When ScHfN$_2$ (P6$_3$/mmc) is calculated with DFT (PBEsol), the density of states within about 0.2 eV of the Fermi energy is 0.274 states/eV per atom, the G$_{VRH}$ is 159.1 GPa, the E$_{VRH}$ is 389.7 GPa, the second-order elastic constant C$_{11}$ is 473.6 GPa, the second-order elastic constant C$_{12}$ is 121.0 GPa and the second-order elastic constant C$_{13}$ is 111.9 GPa.
We ran DFT (LDA) on NiAu4Ag (P4/mmm) (+4.5% shear strain between [100] and [001]) and found that its density of states within about 0.2 eV of the Fermi energy is 0.421 states/eV per atom, its strain energy per atom is 7.844 meV atom⁻¹ and its shear component of the stress tensor is 3.585 GPa.
We ran MN15-L on alpha-ThSi2-type lanthanum digermanide and found that its density of states within about 0.2 eV of the Fermi energy is 0.370 states/eV per atom.
We ran hybrid DFT (HSE06) on V$_4$Ni (C2/m) (-1.5% biaxial strain in the (001) plane) and found that its density of states within about 0.2 eV of the Fermi energy is 0.665 states/eV per atom, its strain energy per atom is 5.676 meV atom⁻¹ and its mean in-plane stress (negative in compression) is -5.171 GPa.
We ran DFT (PBEsol) on ZrTe (Fm-3m) and found that its density of states within about 0.2 eV of the Fermi energy is 1.012 states/eV per atom, its average band velocity magnitude at E$_F$ is 5.812 10⁵ m/s, its G$_{VRH}$ is 24.17 GPa, its E$_{VRH}$ is 66.90 GPa, its relative total energy (P$\bar{6}$m2 phase taken as zero) is 432.3 meV atom⁻¹ and its Poisson's ratio (Hill) is 0.384.
We ran DFT (r2SCAN) on Li3O (P-31m) and found that its density of states within about 0.2 eV of the Fermi energy is 0.103 states/eV per atom.
When Ti$_2$PdFeZn$_2$In$_2$ (P$\bar{4}$m2) is calculated with PBEsol+SOC, the density of states within about 0.2 eV of the Fermi energy is 0.395 states/eV per atom, the largest local magnetic moment (spin contribution) is 1.791 Bohr magnetons and the magnitude of the largest atomic orbital magnetic moment is 0.052 Bohr magnetons.
When Pd$_2$LiCd$_5$ (Cmmm) is calculated with DFT (r2SCAN), the density of states within about 0.2 eV of the Fermi energy is 0.317 states/eV per atom.